At the DFT-PBEsol level, neutral antisite Ca on the Al sublattice in cubic CaAlF₆ in Fm3̄m (32-site supercell, all Δμ = 0 relative to the elemental phases) shows a formation energy of 6.6 eV. At the PET-MAD-S 1.6+D3(BJ) (machine-learned potential) level, a neutral S vacancy (next to 2 Hf and 1 Zr) in Hf2Zr2SnS10 in P-1 (30-atom cell, from the pure elements) shows a formation energy of 3.4 eV.